Simulation summary

ωB97X-D3(BJ) gives gaseous BMe2(acac)⁺ (doublet, cation of: (acetylacetonato)dimethylborane) a shortest distance from the central boron atom to a ligand carbon atom of 1.562 Å, a longest B–C distance from the central atom to a ligand of 2.124 Å, a centre-to-ligand B–O distance of 1.430 Å, a carbon–boron–carbon angle of 100 °, a smallest ∠(C–B–O) of 98 ° and a maximum bond angle θ(C-B-O) of 119 °.